Calculated properties

oxygen-vacancy–sulfur complex near the amorphous SiO2/amorphous InGaZnO4 interface (model no. 2), 1.3 Å from interface 2 on the amorphous InGaZnO4 side / HISS (remark: one site in one model; a metastable level in HSE06; the glass itself may hold the carrier; includes a wider rearrangement of the stack; an unsure charge correction; its depth differs with its charge; the same calculation in HSE06 missed its lab check) / Fermi level above the amorphous InGaZnO4 VBM at which charge states +4 and +3 have equal formation energy: 3.21 eV